DFT results

* hydroxylated monoclinic HfO2(-111), with 2.3 terminal OH, 2.3 bridging OH and 2.3 H2O per nm², surface O atom (bonded to H and Hf, and to In of the adsorbate; level with the adsorbate-free surface's top heavy atom) beside the adsorbed product of the step O-H* + InMe3 → O-InMe2* + CH4, coverage 0.76 per nm²: HSE06 ΔSCF on r²SCAN+rVV10 geometries (remark: its lab check passed, but had no case like this; the product may have lower forms) binding energy E_b of the oxygen 1s level with respect to the vacuum level of the surface without adsorbates (calibrated to one measured line) 536.13 eV, O 1s binding energy shift relative to the substrate peak 1.40 eV
* α-cristobalite SiO2(101) slab with single (Q3) silanols at a coverage of 4.9 nm⁻², O atom (in C10H10O3Y; bonded to 2 O) of the adsorbed product of the step O-Y(C5H5)2* + O3 → O-Y(C5H5)(C5H5O3)* (earlier: YCp3 binds at O-H and loses Cp as CpH), surface concentration Γ = 0.61 nm⁻²: r²SCAN ΔSCF on r²SCAN+rVV10 geometries (remark: its lab check passed, but had no case like this; the product may have lower forms; less sure, as electrons probably drifted into a level that the hole pulls down) binding energy E_b of the oxygen 1s level with respect to the vacuum level of the surface without adsorbates (calibrated to one measured line) 539.90 eV, O 1s binding energy shift relative to the substrate peak 1.93 eV, relaxation contribution to the O 1s chemical shift with respect to the substrate peak -0.73 eV